{"formula": "MgAg₃Ga₃", "case": "(10-11) film, ca. 13 Å thick, in the ordered crystal's own setting, outermost Ag sites occupied by Cu", "xc": "DFT-PBEsol", "remark": "doubtful", "density of states within about 0.2 eV of the Fermi level [states/eV per atom]": 0.291}
{"formula": "orthorhombic ScHfAg(110) surface", "sg": "Pnma, #62", "case": "8.5 Å thick", "xc": "r2SCAN+D3(BJ)-ATM", "density of states within about 0.2 eV of the Fermi level [states/eV per atom]": 0.860}
{"formula": "tetragonal LaSnO(100) surface", "sg": "P4/nmm, #129", "case": "10.1 Å thick", "xc": "DFT (LDA)", "remark": "doubtful", "density of states within about 0.2 eV of the Fermi level [states/eV per atom]": 0.249}
{"formula": "brucite-type H₂CoO₂", "case": "sheet, 3 layers thick", "xc": "rev-vdW-DF2", "density of states within about 0.2 eV of the Fermi level [states/eV per atom]": 0.894, "spin polarisation near the Fermi level [%]": -99.87, "largest spin moment on one atom [μB]": 2.611}
{"formula": "AgCu3Al2", "sg": "P3m1", "case": "(11-20) surface, 5.5 Å film", "xc": "hybrid DFT (HSE06)", "remark": "doubtful: the cells may differ in a second way, such as a distortion that only some of them made, so their differences needn't come from the stated change", "density of states within about 0.2 eV of the Fermi level [states/eV per atom]": 0.273}
{"formula": "tetragonal Y₃AgCu₂", "sg": "P4/mmm, #123", "xc": "N12", "density of states within about 0.2 eV of the Fermi level [states/eV per atom]": 0.590}
{"formula": "orthorhombic Ti₅NbRu₆(001) surface", "sg": "Immm, #71", "case": "13.0 Å thick", "xc": "DFT-PBEsol", "density of states within about 0.2 eV of the Fermi level [states/eV per atom]": 0.648}
{"formula": "monoclinic Mg₂YGa₄(100) surface", "sg": "C2/c, #15", "case": "8.1 Å thick", "xc": "DFT-PBEsol", "density of states within about 0.2 eV of the Fermi level [states/eV per atom]": 0.639}